First-principles data

Pca2_1 ZrO<sub>2</sub> (101) slab in vacuum (8 cation layers), polar axis c, with 3 × (O replaced by 2 F) on each face per 37 Å² cell by PBEsol on r2SCAN+rVV10 geometries (remark: not checked against measurements; it may have no barrier to the lower form; only metastable) => vacuum level difference between the polar faces (positive minus negative) -0.95 eV
Pca2_1 HfO<sub>2</sub> (011) slab in vacuum (8 cation layers), polar axis c, at -1.5% biaxial strain, with 1 × (OH⁻ added on the positive face and H⁺ added on the negative face) per 36 Å² cell by HSE06 on r2SCAN+rVV10 geometries (remark: not checked against measurements; sensitive to the arrangement of H) => vacuum level difference between the polar faces (positive minus negative) 1.12 eV
Pca2_1 Hf<sub>0.5</sub>Zr<sub>0.5</sub>O<sub>2</sub> (011) slab in vacuum (8 cation layers), polar axis c, Hf and Zr in alternate planes, with 3 NH3 taken up on each face per 37 Å² cell by r2SCAN on r2SCAN+rVV10 geometries (remark: not checked against measurements; some molecules are loosely bound and turn easily; sensitive to the arrangement of H) => vacuum level difference between the polar faces (positive minus negative) -0.92 eV